Calculated properties

Ni_{Zn} in LaZnC in C2/m, No. 12 (1 of 8 replaced) was studied in DFT-r2SCAN, where its substitutional energy equals 0.40 eV.